With DD-r2SCAN, we obtain for a vanadium-for-Hf substitution in monoclinic HfO2 (net spin 2 μB at charge -1 and 3 μB at charge -2) (remark: the host also self-traps holes; such values missed their lab check) a vertical emission energy if radiative (hole capture at charge -2) of 3.83 eV and a vertical photoionization energy (hole release from charge -1) of 6.13 eV.